Calculations on triclinic Cs2PbO2 (space group P-1) with r²SCAN+rVV10 yield a density of 6.07 g/cm³, an E_hull (compound itself excluded from the hull) of -15 meV per atom and an atomization energy per atom of 3.50 eV/atom.
Calculations on tetragonal KO3 (space group I4/mcm) with r²SCAN+U yield a density of 2.21 g/cm³ and an E_hull (compound itself excluded from the hull) of 3 meV per atom.